the gas-phase ion-pair formation e⁻ + Ru(CO)(PMe3) → Ru(CO)⁻ + PMe3⁺ + e⁻ / CCSD(T)//ωB97X-D3(BJ) (remark: not checked against measurements; some of this molecule's thresholds have a large triples correction; a ground state's spin is unsure; spin-contaminated) / 0 K thermochemical limit for the reaction: 8.58 eV
gas-phase ion-pair formation e⁻ + P(OH)(OiPr)2 → P(OH)(OiPr)⁺ + OiPr⁻ + e⁻ / PBE0-D3(BJ)//ωB97X-D3(BJ) (remark: not checked against measurements) / 0 K thermochemical limit for the reaction: 8.79 eV
gas-phase dissociative ionization e⁻ + Ti(OMe)3(OSiMe3) → Ti(OMe)3 + OSiMe3⁺ (rearranged) + 2 e⁻ / ωB97M-V//ωB97X-D3(BJ) (remark: not checked against measurements) / 0 K thermochemical limit for the reaction: 10.62 eV
gas-phase dissociative ionization e⁻ + Ti(NMe2)3(SMe) → Ti(NMe2)3 + SMe⁺ (rearranged) + 2 e⁻ / ωB97M-V//ωB97X-D3(BJ) (remark: not checked against measurements) / 0 K thermochemical limit for the reaction: 11.09 eV
gas-phase electron-impact dissociative ionization e + MoF5(NiPr2) → MoF5⁺ + NiPr2 + 2e / r²SCAN-D4//ωB97X-D3(BJ) (remark: not checked against measurements) / 0 K thermochemical limit for the reaction: 11.86 eV
gas-phase dissociative ionization e⁻ + SbH(NEtMe)2 → SbH(NEtMe) + NEtMe⁺ (rearranged) + 2 e⁻ / PBE0-D3(BJ)//ωB97X-D3(BJ) (remark: not checked against measurements) / 0 K thermochemical limit for the reaction: 7.29 eV
gas-phase dissociative ionization e⁻ + TiCp(NMe2) → Ti(NMe2) + Cp⁺ + 2 e⁻ / CCSD(T)//ωB97X-D3(BJ) (remark: not checked against measurements; a ground state's spin is unsure) / 0 K thermochemical limit for the reaction: 13.02 eV
gas-phase dissociative ionization e⁻ + Sb(SiMe3)Cl2 → SbCl2⁺ + SiMe3 + 2 e⁻ / PBE0-D3(BJ)//ωB97X-D3(BJ) (remark: not checked against measurements) / 0 K thermochemical limit for the reaction: 10.86 eV